First-principles data

| Formula | System | Theory | Remark | Result |
|---|---|---|---|---|
| β-Si3N4(0001) with 6.0 NH2 and 6.0 NH per nm² | reaction N-SiH2(NEt2)* + NH2 → N-SiH(NEt2)* + NH3 (hydrogen abstraction by a radical; following N-H* + SiH2(NEt2)2 → N-SiH2(NEt2)* + HNEt2; the grafted Si is bonded to one NH of the surface), 1.50 nm² cell | HSE06-D3(BJ)//r2SCAN+rVV10 | - | theoretical energy gap of the unreacted thin slab including surface states 4.20 eV; pre-reaction HOMO level of the slab relative to E_vac -4.97 eV; energy of the slab's lowest unoccupied state relative to the vacuum level before reaction -0.77 eV; theoretical transition-state bandgap of the thin slab with surface states included 2.22 eV; theoretical thin-slab Eg including surface states after reaction and desorption of any gaseous byproduct 2.65 eV; E_HOMO − E_vac of the slab after the reaction step with any gaseous product removed -4.19 eV |
| low-cristobalite SiO2(101) carrying 4.9 single silanol (≡Si–OH) sites per nm² | etch step (*O)2SnF2 + HCl(g) → (*O)SnClF2 + *OH (HCl breaking the Sn-O back bond; once the site has reacted with 1 HF; Sn in place of the reacting Si atom; the site also has a dative bond to *OH), computational cell spanning 1.63 nm² in the surface plane | HSE06-D3(BJ)//r2SCAN+rVV10 | - | theoretical E_gap (thin slab, incl. surface states, before reaction) 6.09 eV; E_HOMO (slab, before reaction, vs. vacuum) -9.29 eV; slab LUMO energy vs. vacuum before the reaction step -3.20 eV |
| otherwise H-covered Si(001)-2×1 | reaction AlCl3(g) → AlCl2* + Cl* (dissociative adsorption) at the two atoms of one dimer (bare Si and bare Si), 2.36 nm² cell | HSE06-D3(BJ)//r2SCAN+rVV10 | its k-points omit Γ, so the gap may be too wide; the saddle may be that of another motion | theoretical transition-state bandgap of the thin slab with surface states included 2.40 eV |